Calculated properties

Cs8TlPb8Br23 (Cm), (12-1) surface / r2SCAN+rVV10 / specific surface energy: 0.3 J/m2
BiRhO<sub>3</sub> (0 4 1) (No. 63) / DFT-r2SCAN (remark: may be polar) / specific surface energy: 1.1 J/m2
AsTe2 (C2) / r2SCAN+rVV10 / compression modulus: 19 GPa
RhIrP (1 0 1) (No. 129) / DFT-r2SCAN / specific surface energy: 1.9 J/m2
Mg<sub>5</sub>FeSiO<sub>8</sub> (No. 71) / DFT-HSE06 / maximum on-site magnetic moment: 3.46 μB / saturation magnetic polarisation J<sub>s</sub>: 0.00 T / energy advantage of parallel spin alignment over the best alternative arrangement: -4 meV per magnetic atom
PaRu<sub>2</sub>Al (No. 225) / DFT-r2SCAN / ρ: 11.13 g/cc / cohesive energy (E<sub>coh</sub>): 6.23 eV atom⁻¹ / DOS at the Fermi level: 0.492 per eV per atom
CuMg<sub>23</sub>Cd<sub>7</sub>InO<sub>32</sub> (No. 1) / r2SCANh / bandgap calculated with spin–orbit coupling (SOC): 1.50 eV / ρ: 4.13 g/cc / energy relative to the most stable decomposition products: 128 meV per atom
C<sub>8</sub>H (0001) (No. 164) / r2SCAN+rVV10 / ionization potential: 3.5 eV